Computed values

| Compound | System | Theory | Remark | Result |
|---|---|---|---|---|
| clean Cu(111) surface | reaction Ru(tmm)(CO)3 → Ru(tmm)(CO)2* + CO* (Ru(tmm)(CO)3 = tricarbonyl(trimethylenemethane)ruthenium) at a full inhibitor layer of p-toluidine (bound by toluidine → C7H8N* + ½ H2; 4.0 per nm²), less one molecule per cell,, 1.48 nm² cell | r2SCAN+rVV10 | the inhibitors move aside, over an unknown barrier | reacting Ru-C distance at the transition state 2.41 Å; reacting C-Cu distance at the transition state 1.88 Å |
| clean (100) surface of TiN | reaction RuCpEt(CO)2 → Ru(C5H5)(CO)2* + Et* (RuCpEt(CO)2 = dicarbonyl(cyclopentadienyl)(ethyl)ruthenium) at a full inhibitor layer of aniline (bound by aniline → C6H6N* + ½ H2; 4.5 per nm²), less one molecule per cell,, 1.78 nm² cell | r2SCAN+rVV10 | - | reacting Ru-C distance at the transition state 2.96 Å; reacting C-Ti distance at the transition state 2.48 Å |